DFT results

Within DFT-PBEsol, Ba2SrS3 (P-3m1, #164) is found to have a volume per atom of 30.0 Å³/atom.